We ran SevenNet-0 (machine-learned potential) on ordered Cd0.375Zn0.625S0.625Se0.375 (Cm, no. 8) and found that its arithmetic mean of the Voigt and Reuss shear moduli is 20.12 GPa and its E_Hill is 54.00 GPa.
We ran HSE06@PBE on a sheet of BP and found that its theoretical bandgap energy is 1.37 eV.
We ran PET-OMAD-S (machine-learned potential) on TaVN (P3m1, no. 156) and found that its lowest zone-center optical phonon frequency (negative if imaginary) is 135.5 cm^-1.
We ran PBE+D3(BJ) on SbTaH8 (Pmmm, no. 47) and found that its electronic DOS in a window of about ±0.2 eV centered on the Fermi energy is 0.248 states/eV per atom.